First-principles data

DFT-r2SCAN run on MgPd2Si2 (Cmcm) finished: formation energy = -0.52 eV/atom
RPA@r2SCAN run on tetragonal intermetallic Ni2AuAl (P4/mmm) (remark: doubtful: it includes the strain energy of another functional's geometry) finished: formation energy = -0.28 eV/atom
MACE-MPA-0 (machine-learned potential) run on hexagonal cesium gadolinium telluride (CsGdTe2) (P6_3/mmc) finished: formation energy = -1.44 eV/atom
DFT-r2SCAN run on Ag2CuSiS2Se2 (C2) finished: formation energy = -0.34 eV/atom
DFT-HSE06 run on LuNbCo4 (F-43m) (remark: doubtful: it includes the strain energy of another functional's geometry) finished: formation energy = 0.42 eV/atom
PET-MAD-S 1.6+D3(BJ) (machine-learned potential) run on hexagonal In5C3N (P6_3mc) finished: formation energy = 0.66 eV/atom
DFT-PBEsol run on Nb2CoAl3 (Cmmm) finished: formation energy = -0.29 eV/atom
DFT-r2SCAN run on trigonal indium aluminum tungsten oxide (InAlWO6) (P-31c) finished: formation energy = -2.48 eV/atom
DFT-PBEsol run on hexagonal molybdenum cobalt gallium carbide (MoCoGaC) (P-6m2) finished: formation energy = -0.13 eV/atom
RPA@r2SCAN run on cubic intermetallic LiZrRhSn (F-43m) (remark: doubtful: it includes the strain energy of another functional's geometry) finished: formation energy = -0.83 eV/atom
revTPSS run on tetragonal La3GeN2 (I4/mmm) (remark: doubtful: it includes the strain energy of another functional's geometry) finished: formation energy = -1.02 eV/atom
PET-OMat-S (machine-learned potential) run on Mn3Fe3Co2Pd2 (P4mm) finished: formation energy = 0.00 eV/atom
MS2 run on rhombohedral GeC (germanium carbide) (R3m) (remark: doubtful: it includes the strain energy of another functional's geometry) finished: formation energy = 0.41 eV/atom
PET-OMAD-S (machine-learned potential) run on monoclinic yttrium aluminum nitride (YAlN2) (C2/m) finished: formation energy = -1.35 eV/atom
DFT-PBEsol run on monoclinic ordered Zn0.5Hg0.5Se0.25Te0.75 (Cm) (remark: doubtful: it relaxed to a cell whose proportions differ from the given one's by over 8%) finished: formation energy = -0.29 eV/atom
DFT-PBEsol run on tetragonal aluminum manganese nickel carbide (AlMnNi2C) (P4/mmm) finished: formation energy = -0.27 eV/atom